First-principles data

[hybrid DFT (HSE06)] cubic diamond (carbon), Cr(C), charge -1, spin 1/2, about D2d symmetry: net spin on all the C atoms = 0.05 electrons, net spin on all the Cr atoms = 0.95 electrons
[hybrid DFT (HSE06)] 4H-silicon carbide, Cl(C)-Ga(Si) complex, 4H polytype, charge +1, spin 1/2, on the hexagonal site of C and the hexagonal site of Si, about Cs symmetry: net spin on all the C atoms = 0.28 electrons, net spin on all the Cl atoms = 0.02 electrons, net spin on all the Ga atoms = 0.00 electrons, net spin on all the Si atoms = 0.69 electrons